{"compound": "LaAuS2", "space_group": "C2/m", "method": "MACE-MPA-0 (machine-learned potential)", "remark": "without LO-TO splitting", "highest-frequency Γ mode without LO–TO splitting [1/cm]": 361}
{"compound": "hexagonal BaPbSe2", "space_group": "P6_3/mmc, no. 194", "method": "MACE-MPA-0 (machine-learned potential)", "remark": "without LO-TO splitting", "highest-frequency Γ mode without LO–TO splitting [1/cm]": 175}
{"compound": "tetragonal CsCd4P2As", "space_group": "P4/mmm, no. 123", "method": "MACE-MPA-0 (machine-learned potential)", "remark": "without LO-TO splitting", "highest-frequency Γ mode without LO–TO splitting [1/cm]": 236}
{"compound": "tetragonal CsKOsO4", "space_group": "I-4, no. 82", "method": "r2SCAN", "remark": "without LO-TO splitting", "highest-frequency Γ mode without LO–TO splitting [1/cm]": 895}
{"compound": "TiIrSi", "space_group": "Pnma", "method": "PET-OMAD-S (machine-learned potential)", "remark": "without LO-TO splitting", "highest-frequency Γ mode without LO–TO splitting [1/cm]": 442}
{"compound": "orthorhombic LaYCo", "space_group": "Immm, no. 71", "system": "at 4 GPa", "method": "r2SCAN", "remark": "without LO-TO splitting", "highest-frequency Γ mode without LO–TO splitting [1/cm]": 195}
{"compound": "monoclinic ordered Rb0.5Cs0.25K0.25AgS", "space_group": "C2/m, no. 12", "system": "+2% biaxial strain in the (100) plane, other dimensions held", "method": "CHGNet 0.3.0 (machine-learned potential)", "remark": "without LO-TO splitting", "highest-frequency Γ mode without LO–TO splitting [1/cm]": 186}
{"compound": "cubic LaRu2", "space_group": "Fd-3m, no. 227", "system": "on the lattice of LaCo2", "method": "optPBE-vdW", "remark": "without LO-TO splitting", "highest-frequency Γ mode without LO–TO splitting [1/cm]": 336}
{"compound": "trigonal Li2GeF6", "space_group": "P-31m, no. 162", "system": "on the lattice of Li2SnF6", "method": "PBEsol", "remark": "without LO-TO splitting", "highest-frequency Γ mode without LO–TO splitting [1/cm]": 561}
{"compound": "tetragonal AgCuIn2Te4", "space_group": "I-4, no. 82", "system": "at 1 GPa", "method": "HSE06", "remark": "without LO-TO splitting", "highest-frequency Γ mode without LO–TO splitting [1/cm]": 178}
{"compound": "Ti4PAsBiSb", "space_group": "P2/m", "method": "MACE-MPA-0 (machine-learned potential)", "remark": "without LO-TO splitting", "highest-frequency Γ mode without LO–TO splitting [1/cm]": 393}
{"compound": "YIn2GaN4", "space_group": "P-42m", "method": "r2SCAN", "remark": "without LO-TO splitting", "highest-frequency Γ mode without LO–TO splitting [1/cm]": 627}
{"compound": "Ga4N3As", "space_group": "P3m1", "method": "GFN1-xTB (tight binding)", "remark": "without LO-TO splitting", "highest-frequency Γ mode without LO–TO splitting [1/cm]": 460}
{"compound": "Nb4AlC2As", "space_group": "P-6m2", "method": "MACE-MPA-0 (machine-learned potential)", "remark": "without LO-TO splitting", "highest-frequency Γ mode without LO–TO splitting [1/cm]": 510}
{"compound": "monoclinic NbV2Al3", "space_group": "C2/m, no. 12", "method": "r2SCAN", "remark": "without LO-TO splitting", "highest-frequency Γ mode without LO–TO splitting [1/cm]": 372}
{"compound": "rhombohedral Al3B2P3As2", "space_group": "R3m, no. 160", "system": "+1.5% biaxial strain in the (0001) plane", "method": "HSEsol", "remark": "without LO-TO splitting", "highest-frequency Γ mode without LO–TO splitting [1/cm]": 765}